Computed values

CH$_3$* adlayer on β-Mo$_2$N(001) (Mo/N termination), supercell area of 1.08 nm²
functional: rev-vdW-DF2
remark: the surface itself rearranges; at best metastable in rev-vdW-DF2; lies above a mixture of thinner and denser layers in rev-vdW-DF2
work function at an adsorbate density of 12.0 nm⁻²: 3.76 eV
mean atoms-in-molecules (Bader) net charge per adsorbate at 12.0 per square nanometre: -0.19 e

overlayer of SiH$_3$ on Si-terminated HfSi(210) (b < c < a setting), supercell area of 1.07 nm²
functional: rev-vdW-DF2
work function at an adsorbate density of 6.5 nm⁻²: 4.77 eV
mean atoms-in-molecules (Bader) net charge per adsorbate at 6.5 per square nanometre: -0.34 e
work function at an adsorbate density of 8.4 nm⁻²: 4.76 eV
mean atoms-in-molecules (Bader) net charge per adsorbate at 8.4 per square nanometre: -0.27 e

an adlayer of atomic H on Si-terminated Mo5Si3(110), 1.01 nm² cell
functional: rev-vdW-DF2
work function at an adsorbate density of 13.9 nm⁻²: 4.77 eV
mean atoms-in-molecules (Bader) net charge per adsorbate at 13.9 per square nanometre: -0.40 e
work function at an adsorbate density of 15.9 nm⁻²: 4.65 eV
mean atoms-in-molecules (Bader) net charge per adsorbate at 15.9 per square nanometre: -0.42 e
work function at an adsorbate density of 19.9 nm⁻²: 4.67 eV
mean atoms-in-molecules (Bader) net charge per adsorbate at 19.9 per square nanometre: -0.39 e

initially clean Pd(111) after adsorption of 15.3 H atoms per nm², 0.79 nm² supercell
functional: RPBE//r²SCAN+rVV10
remark: its electronic state is in doubt; r2SCAN+rVV10 missed its lab check on level shifts; r2SCAN+rVV10's magnetism here may be an artefact
electronic work function: 5.17 eV
modification-induced work function change, ΔΦ: 0.14 eV

initially clean Mo(100) after adsorption of 15.2 Cl atoms per nm², 0.79 nm² supercell
functional: RPBE//r²SCAN+rVV10
remark: a rebuilt layer, which a real surface needn't reach; r2SCAN+rVV10 missed its lab check on level shifts; r2SCAN+rVV10's magnetism here may be an artefact
electronic work function: 5.44 eV
modification-induced work function change, ΔΦ: 1.53 eV

initially clean Al(100) after adsorption of 9.4 O atoms per nm², 1.27 nm² supercell
functional: RPBE//r²SCAN+rVV10
remark: a rebuilt layer, which a real surface needn't reach; r2SCAN+rVV10 missed its lab check on level shifts
electronic work function: 3.67 eV
modification-induced work function change, ΔΦ: -0.57 eV

CH$_3$O adsorbed on Ru(10-15), supercell area of 1.35 nm²
functional: rev-vdW-DF2
work function at an adsorbate density of 0.7 nm⁻²: 4.69 eV
mean atoms-in-molecules (Bader) net charge per adsorbate at 0.7 per square nanometre: -0.47 e
work function at an adsorbate density of 3.0 nm⁻²: 4.13 eV
mean atoms-in-molecules (Bader) net charge per adsorbate at 3.0 per square nanometre: -0.49 e
work function at an adsorbate density of 4.4 nm⁻²: 3.89 eV
mean atoms-in-molecules (Bader) net charge per adsorbate at 4.4 per square nanometre: -0.48 e

NH$_2$-covered Al/Sc-terminated Al$_3$Sc(111), supercell area of 1.16 nm²
functional: rev-vdW-DF2
work function at an adsorbate density of 11.2 nm⁻²: 2.39 eV
mean atoms-in-molecules (Bader) net charge per adsorbate at 11.2 per square nanometre: -0.83 e
work function at an adsorbate density of 12.1 nm⁻²: 2.41 eV
mean atoms-in-molecules (Bader) net charge per adsorbate at 12.1 per square nanometre: -0.82 e

adlayer of SiCl on the Si-terminated (011) surface of MnP-type RhSi (lattice parameters b < a < c), supercell area of 1.58 nm²
functional: rev-vdW-DF2
remark: at best metastable in rev-vdW-DF2; lies above a mixture of thinner and denser layers in rev-vdW-DF2
work function at an adsorbate density of 8.2 nm⁻²: 5.54 eV
mean atoms-in-molecules (Bader) net charge per adsorbate at 8.2 per square nanometre: 0.13 e
work function at an adsorbate density of 8.8 nm⁻²: 5.42 eV
mean atoms-in-molecules (Bader) net charge per adsorbate at 8.8 per square nanometre: 0.14 e

CoSi$_2$ in Fm-3m, #225, free-standing wire, 0.46 nm across and running along [110],, 5 atoms per unit cell, composition Co$_2$Si$_3$
functional: PBEsol on rescaled r²SCAN geometries
remark: this method missed its lab check on elements' work functions
workfunction ϕ: 4.51 eV

PF$_3$ on Ni-terminated delta-Ni$_2$Si(100), cell setting b < a < c, supercell area of 1.05 nm²
functional: rev-vdW-DF2
remark: at best metastable in rev-vdW-DF2; a forced packing, past saturation
work function at an adsorbate density of 6.7 nm⁻²: 5.55 eV
mean atoms-in-molecules (Bader) net charge per adsorbate at 6.7 per square nanometre: -0.01 e
work function at an adsorbate density of 7.6 nm⁻²: 5.50 eV
mean atoms-in-molecules (Bader) net charge per adsorbate at 7.6 per square nanometre: -0.03 e

γ-TiAl(110) (Al termination) with a CH$_3$ adlayer, supercell area of 1.37 nm²
functional: rev-vdW-DF2
remark: the surface itself rearranges
work function at an adsorbate density of 10.2 nm⁻²: 4.54 eV
mean atoms-in-molecules (Bader) net charge per adsorbate at 10.2 per square nanometre: -0.78 e